{"compound": "ZrSnTe4", "system": "neutral Te-site vacancy (V_Te) (next to 1 Sn and 2 Zr) in a sheet, 36-atom cell", "method": "DFT-PBE", "density of states within about 0.4 eV of the Fermi level [states/eV per atom]": 0.347}
{"compound": "Hf4TiC5", "space_group": "R-3m", "system": "neutral C-site vacancy (V_C) (site 2 of 3), 40-atom cell", "method": "DFT-PBEsol", "density of states within about 0.4 eV of the Fermi level [states/eV per atom]": 0.182}
{"compound": "NbSn2S4Se2", "space_group": "P3m1", "method": "DFT-r2SCAN", "density of states within about 0.4 eV of the Fermi level [states/eV per atom]": 0.232}
{"compound": "TiMoS3Se", "space_group": "P3m1", "method": "rev-vdW-DF2", "density of states within about 0.4 eV of the Fermi level [states/eV per atom]": 0.289}